crystal & symmetry & system & functional & result \\
\hline
As2Ba9Se6 & Cmcm, no. 63 & - & r2SCAN meta-GGA & ρ_calc 4.74 g/cm3; decomposition energy (negative if stable) 30 meV/atom; cohesive energy per atom 4.36 eV/atom \\
Ti2Ge & I4/mmm & - & r2SCAN meta-GGA & ρ_calc 5.72 g/cm3; decomposition energy (negative if stable) 24 meV/atom; cohesive energy per atom 5.06 eV/atom; N(E_F) 0.68 per eV per atom \\
Hg4NiTi4 & I4/mmm, no. 139 & - & r2SCAN meta-GGA & ρ_calc 10.33 g/cm3; decomposition energy (negative if stable) 96 meV/atom; cohesive energy per atom 2.88 eV/atom; N(E_F) 0.70 per eV per atom \\
Hf2LuN8Ta4 & Cmcm, no. 63 & - & r2SCAN meta-GGA & ρ_calc 13.43 g/cm3; decomposition energy (negative if stable) 136 meV/atom; cohesive energy per atom 7.30 eV/atom; N(E_F) 0.30 per eV per atom \\
AlGa2Hf & P-3m1, no. 164 & - & r2SCAN meta-GGA & ρ_calc 8.56 g/cm3; decomposition energy (negative if stable) 64 meV/atom; cohesive energy per atom 4.29 eV/atom; N(E_F) 0.37 per eV per atom \\
K2N2O5 & P1, no. 1 & - & r2SCAN meta-GGA & ρ_calc 2.11 g/cm3; decomposition energy (negative if stable) 17 meV/atom; cohesive energy per atom 3.84 eV/atom \\
Mg2Se8Sn3 & P-3m1, no. 164 & - & r²SCAN+rVV10 & ρ_calc 5.37 g/cm3; cohesive energy per atom 3.43 eV/atom \\
Ge2MnO6 & Pbcn, no. 60 & - & r2SCAN meta-GGA & ρ_calc 5.99 g/cm3; decomposition energy (negative if stable) 37 meV/atom; cohesive energy per atom 4.96 eV/atom \\
Li15Mg3N7 & P3m1, no. 156 & - & r2SCAN meta-GGA & ρ_calc 1.73 g/cm3; decomposition energy (negative if stable) 22 meV/atom; cohesive energy per atom 3.03 eV/atom \\
C6Ti5V4 & C2/m, no. 12 & no spin & r2SCAN meta-GGA & ρ_calc 5.16 g/cm3; cohesive energy per atom 6.63 eV/atom; N(E_F) 0.357 per eV per atom \\
Pt5SeY3 & I4/mmm, no. 139 & - & r2SCAN meta-GGA & ρ_calc 12.35 g/cm3; decomposition energy (negative if stable) 25 meV/atom; cohesive energy per atom 6.16 eV/atom; N(E_F) 0.55 per eV per atom \\
Hf3Mg4N12Sc5 & C2/m, no. 12 & - & r2SCAN meta-GGA & ρ_calc 6.36 g/cm3; decomposition energy (negative if stable) 79 meV/atom; cohesive energy per atom 6.06 eV/atom; N(E_F) 0.26 per eV per atom \\
B2Co3Pa & P6/mmm, no. 191 & - & r2SCAN meta-GGA & ρ_calc 11.02 g/cm3; decomposition energy (negative if stable) -34 meV/atom; cohesive energy per atom 5.92 eV/atom; N(E_F) 0.40 per eV per atom \\
Au2CdPt2 & R-3m, no. 166 & - & r2SCAN meta-GGA & ρ_calc 17.71 g/cm3; decomposition energy (negative if stable) 92 meV/atom; cohesive energy per atom 3.95 eV/atom; N(E_F) 0.43 per eV per atom \\
BeGe3HfSeZr & P4/nmm, no. 129 & - & r2SCAN meta-GGA & ρ_calc 8.01 g/cm3; decomposition energy (negative if stable) 43 meV/atom; cohesive energy per atom 5.00 eV/atom; N(E_F) 0.12 per eV per atom \\
ZnGaPS & Pmn21 & - & r2SCAN meta-GGA & ρ_calc 4.13 g/cm3; decomposition energy (negative if stable) 15 meV/atom; cohesive energy per atom 3.40 eV/atom \\
half-Heusler TiIrSb & F-43m & - & r²SCAN+rVV10 & ρ_calc 10.49 g/cm3; decomposition energy (negative if stable) -222 meV/atom; cohesive energy per atom 6.02 eV/atom \\
Al2TiSe4 & P-3m1 & - & r²SCAN+rVV10 & ρ_calc 4.20 g/cm3; decomposition energy (negative if stable) 53 meV/atom; cohesive energy per atom 4.36 eV/atom; N(E_F) 0.05 per eV per atom \\
Co3Ge & P63/mmc, no. 194 & - & r2SCAN meta-GGA & ρ_calc 9.18 g/cm3; cohesive energy per atom 4.45 eV/atom; N(E_F) 0.864 per eV per atom \\
Cd4N7Ti8 & P-3m1, no. 164 & - & r2SCAN meta-GGA & ρ_calc 6.69 g/cm3; decomposition energy (negative if stable) 19 meV/atom; cohesive energy per atom 5.43 eV/atom; N(E_F) 0.41 per eV per atom \\
tungsten sulfoselenide & P-3m1, no. 164 & - & r²SCAN+rVV10 & ρ_calc 8.43 g/cm3; cohesive energy per atom 5.48 eV/atom \\
Ge3HgO24P6Sr2 & C2/m, no. 12 & - & r²SCANh & ρ_calc 4.47 g/cm3 \\
ReB3 & P-3m1 & - & r2SCAN meta-GGA & ρ_calc 10.80 g/cm3; decomposition energy (negative if stable) 35 meV/atom; cohesive energy per atom 6.84 eV/atom; N(E_F) 0.20 per eV per atom \\
ClNZn2 & Pna21, no. 33 & - & r²SCAN+rVV10 & ρ_calc 4.57 g/cm3; decomposition energy (negative if stable) -100 meV/atom; cohesive energy per atom 3.05 eV/atom \\